Simulation summary

compound  system  method  remark  result
α-cristobalite SiO₂(101) with 4.9 Q³ silanols/nm²  surface O atom (bonded to Si, and to Si of the adsorbate; 0.4 Å below the adsorbate-free surface's top heavy atom) beside the adsorbed product of the step O-H* + Si(nPr)(OMe)3 → O-Si(nPr)(OMe)2* + MeOH, θ = 0.61 nm⁻²  HSE06 ΔSCF on r²SCAN+rVV10 geometries  its lab check passed, but had no case like this; the product may have lower forms  O 1s binding energy (referenced to the vacuum level of the adsorbate-free surface, calibrated to one measured line) 537.93 eV; O 1s chemical shift referenced to the substrate's own O 1s line -0.02 eV
amorphous InGaZnO4 of low density (5.53 g/cm³)  In atom (bonded to 5 O at 2.04 to 2.29 Å), defect-free, quenched sample 2  HSE06 on r²SCAN geometries  such values missed their lab check, which had only other elements; a learned potential made the glass  ¹¹⁵In nuclear quadrupole coupling constant (C_Q) 393 MHz